Simulation summary

- bare Cu(111), RuO4 adsorbed on a full inhibitor layer of butyltrihydroxysilane (bound by Si(nBu)(OH)3 → SiC4H11O3* + ½ H2; 5.4 per nm²), less one molecule per cell,, 1.48 nm² cell, gas at 10 Pa: transition-state theory on optB88-vdW//r²SCAN+rVV10 (remark: not checked against measurements; it binds more strongly between the inhibitors; the reference layer relaxed to a lower form; with estimated vibrations) log10 of the equilibrium fractional coverage by the intact molecule, ignoring reactions (250 °C) -2.7
- bare Ru(0001), reaction [C4H10Si]* + Ru(tmm)(CO)3 → [C4H10Si]Ru(tmm)(CO)2* + CO (Ru(tmm)(CO)3 = tricarbonyl(trimethylenemethane)ruthenium) at a full inhibitor layer of butylsilane (bound by SiH3(nBu) → SiC4H10* + H2; 6.3 per nm²), 1.57 nm² cell: r²SCAN+rVV10 (remark: not checked against measurements; from a constrained structure, not a true saddle; the reference layer relaxed to a lower form) transition-state energy (relative to the separated reactants) 9.20 eV, activation barrier (from the adsorbed state) 9.58 eV